{"compound": "RbLuF4", "space_group": "P4/mmm, #123", "method": "HSE06", "heat of formation [eV per atom]": -3.8}
{"compound": "Rb2CaH4", "space_group": "I4/mmm, #139", "method": "r2SCAN+rVV10", "net magnetic moment μ [μB per atom]": 0.0}